transition-state theory on ωB97M-V//r2SCAN+rVV10 run on amorphous HfO2 surface bearing 6.7 OH groups per nm², reaction [C6H6N]* + HfCp(OMe)3 → OMe* + [C6H6N]Hf(C5H5)(OMe)2 (HfCp(OMe)3 = (cyclopentadienyl)trimethoxohafnium) at a full inhibitor layer of aniline (bound by aniline + OH* → C6H6N* + H2O; 4.2 per nm²), lateral cell area 1.19 nm², under 10 Pa of gas (remark: not checked against measurements; one patch of a glass that a learned potential made; with estimated vibrations) finished: Arrhenius activation energy for reaction from the adsorbed state (250 °C) = 1.36 eV, log10 of the rate constant from the adsorbed state in s⁻¹ at 250 °C = -5.7, log kb (base 10, backward reaction, s⁻¹) at 250 °C = -0.7, log10 γ (γ = reaction probability per collision) at 250 °C = -17.2
transition-state theory on rev-vdW-DF2//r2SCAN+rVV10 run on bare W(110) surface, reaction Hf(NMe2)4 → C8H23HfN4* + H* (by C-H scission; Hf(NMe2)4 = tetrakis(dimethylamido)hafnium) at a full inhibitor layer of 1-octanethiol (bound by OctSH → C8H17S* + ½ H2; 6.1 per nm²), lateral cell area 1.48 nm², under 10 Pa of gas (remark: not checked against measurements; from a constrained structure, not a true saddle; with estimated vibrations) finished: log10 of the rate constant from the adsorbed state in s⁻¹ at 250 °C = -108.8
transition-state theory on rev-vdW-DF2//r2SCAN+rVV10 run on bare Cu(111) surface, reaction Ru(EtCp)2 → Ru(EtCp)* + EtCp* (Ru(EtCp)2 = bis(ethylcyclopentadienyl)ruthenium) at a full inhibitor layer of 1,2,4-triazole (bound by triazole → C2H2N3* + ½ H2; 5.4 per nm²), less one molecule per cell,, lateral cell area 1.48 nm², under 10 Pa of gas (remark: not checked against measurements; a lower path may exist; from a constrained structure, not a true saddle; the inhibitors move aside, over an unknown barrier; with estimated vibrations) finished: log10 of the rate constant from the adsorbed state in s⁻¹ at 250 °C = -9.5
r2SCAN+rVV10 run on bare TiN(100), reaction [C6H6N]* + TiI4 → I* + [C6H6N]TiI3* at a full inhibitor layer of aniline (bound by aniline → C6H6N* + ½ H2; 4.5 per nm²), less one molecule per cell,, 1.78 nm² cell (remark: not checked against measurements) finished: ΔE‡ relative to the separated reactants = 0.01 eV, activation barrier from the adsorbed state = 0.73 eV
transition-state theory on r2SCAN+rVV10 run on Co(0001) precovered with one monolayer of H in threefold fcc hollows, tricarbonyl(trimethylenemethane)ruthenium adsorbed, lateral cell area: 0.84 nm² (remark: not checked against measurements; another reaction may be faster) finished: molecular desorption activation energy from the local Arrhenius slope at 250 °C = 0.40 eV, log10 of the desorption prefactor of the molecularly adsorbed species in s⁻¹ at 250 °C = 16.8, decadic logarithm of the molecular desorption rate constant in s⁻¹ at 150 °C = 12.0, decadic logarithm of the molecular desorption rate constant in s⁻¹ at 250 °C = 12.9
r2SCAN+rVV10 run on bare Ru(0001), reaction HfCp2Me2 → C12H15Hf* + H* (by C-H scission; HfCp2Me2 = bis(cyclopentadienyl)dimethylhafnium) at a full inhibitor layer of acetylacetone (enol) (bound by Hacac → C5H7O2* + ½ H2; 2.5 per nm²), 1.57 nm² cell (remark: not checked against measurements; the inhibitors move aside, over an unknown barrier) finished: ΔE‡ relative to the separated reactants = 0.72 eV, activation barrier from the adsorbed state = 1.66 eV, inhibitor-induced shift in transition-state energy (inhibited minus uninhibited surface, each at its best site) = 2.11 eV, energy change of reaction from isolated reactants to adsorbed products = 0.10 eV
r2SCAN+rVV10 run on amorphous SiO2 surface bearing 4.1 OH groups per nm², reaction [C6H5O3P]H* + Ru(EtCp)2 → [C6H5O3P]Ru(EtCp)* + EtCpH (Ru(EtCp)2 = bis(ethylcyclopentadienyl)ruthenium) at a full inhibitor layer of phenylphosphonic acid (bound by PhPO3H2 + OH* → PC6H6O3* + H2O; 3.4 per nm²), less one molecule per cell,, lateral cell area: 1.45 nm² (remark: not checked against measurements; an unconfirmed saddle; one patch of a glass that a learned potential made; the slab has a lower form) finished: ΔE‡ relative to the separated reactants = 1.69 eV, activation barrier from the adsorbed state = 2.53 eV
transition-state theory on rev-vdW-DF2//r2SCAN+rVV10 run on NH2/NH-terminated amorphous Si3N4 (4.3 NH2/nm², 4.3 NH/nm²), reaction Mo(CO)6 → Mo(CO)5* + CO at a full inhibitor layer of octylphosphonic acid (bound by OctPO3H2 + NH2* → PC8H18O3* + NH3; 4.3 per nm²), less one molecule per cell,, lateral cell area 1.16 nm², under 10 Pa of gas (remark: not checked against measurements; a structure isn't fully relaxed; from a constrained structure, not a true saddle; its edge-sharing tetrahedra may be unusually reactive; one patch of a glass that a learned potential made; the final products' energy is unknown; the reference layer relaxed to a lower form; the slab has a lower form; with estimated vibrations) finished: log10 of the site-normalized net reaction rate in s⁻¹ at 150 °C, with competing channels neglected = -67.3, log10 of the site-normalized net reaction rate in s⁻¹ at 250 °C, with competing channels neglected = -54.5, log10 of the site-normalized net reaction rate in s⁻¹ at 350 °C, with competing channels neglected = -45.8
r2SCAN+rVV10 run on H-passivated Ge(100)-2×1 with each dimer atom bonded to one H, reaction Ge-H* + MoF6 → Ge-F* + MoHF5, lateral cell area: 1.28 nm² (remark: not checked against measurements) finished: energy change of reaction from isolated reactants to adsorbed products = 0.09 eV, reaction energy from the separated reactants to the separated products = 0.93 eV, product desorption energy = 0.84 eV
r2SCAN+rVV10 run on amorphous WO3 with 4.1 OH per nm² (a model of tungsten's native oxide), carrying the product of O-H* + MoO2Br2 → O-MoO2Br* + HBr, H2 adsorbed, 1.46 nm² cell (remark: one patch of a glass that a learned potential made) finished: adsorption-induced dipole moment per cell, positive if its positive end points away from the surface = 0.01 e Å, zero-point energy (ZPE) contribution to the adsorption energy = 0.05 eV, ΔS_ads (harmonic, 250 °C, 1 bar) = -69 J/(mol K)